formula; space group; case; method; remark; result
TaTi4Tl3; Cmmm; -; r2SCAN; doubtful: it includes the strain energy of another functional's geometry; formation energy from the elements 0.04 eV atom⁻¹
ThTa2O7; P-1; -; r2SCAN; -; "theoretical maximum bandgap in the neighbourhood of the Fermi energy 3.219 eV; theoretical HOMO-LUMO energy gap ΔE_HL 3.219 eV"
(101) Ca2ScPd3 surface; P4/mmm; 9.6 Å film; optB86b-vdW; -; N(E) within ~0.2 eV of E_F 0.606 states/eV per atom
ZrPt2S2Se4; Cm; antimony replacing sulfur (next to 1 Pt and 2 Zr), 25% Sb; HSE06+D3(BJ); -; "theoretical maximum bandgap in the neighbourhood of the Fermi energy 0.234 eV; theoretical HOMO-LUMO energy gap ΔE_HL 0.000 eV"